DFT results

Q: What does hybrid DFT (HSE06) give for diffusion of the Al interstitial or interstitialcy along the Σ19 (331)[1-10] symmetric tilt grain boundary in diamond-cubic Si (charge +1) (remark: not checked against measurements; no finite-size charge correction; not relaxed in its magnetic state)?
A: The migration barrier along the easiest direction, referenced to bulk is -0.51 eV.

Q: What does DFT-PBEsol give for diffusion of the Si self-interstitial along the coincidence interface of B20 CoSi(001) with Ta-terminated WC-type TaN(0001) (matched at 8:21 surface cells, rotated by 0°, TaN strained by -0.5% and -1.5%) (remark: the same calculation in r2SCAN missed its lab check; an idealized interface; a path might leave an antisite behind; not relaxed in its magnetic state; the defect's lowest form includes an antisite, and might come apart; the interface was relaxed in a higher electronic state)?
A: The migration barrier along the easiest direction, referenced to bulk is 1.41 eV and the migration barrier in the easiest direction minus the bulk's, plus the segregation energy is -3.03 eV.

Task: estimate the DFT-PBEsol result for diffusion of an interstitial Al atom along the Σ5[001](210) symmetric tilt GB in NiAl (CsCl structure) (remark: not checked against measurements; a path might leave an antisite behind; may depend on the cell's width; the defect's lowest form includes an antisite, and might come apart).
Answer: migration barrier along the easiest direction, referenced to bulk 0.63 eV and migration barrier in the easiest direction minus the bulk's, plus the segregation energy -3.21 eV

Q: What does RPBE give for diffusion of the Co vacancy along the coincidence interface of B20 CoSi(001) with TiN(001) (matched at 4:9 surface cells, rotated by 0°, TiN strained by -2.4% and -2.4%) (remark: the same calculation in r2SCAN missed its lab check; an idealized interface; not relaxed in its magnetic state; the saddle's electronic state is unsure; the interface was relaxed in a higher electronic state)?
A: The migration barrier along the easiest direction, referenced to bulk is -1.17 eV and the migration barrier in the easiest direction minus the bulk's, plus the segregation energy is -1.26 eV.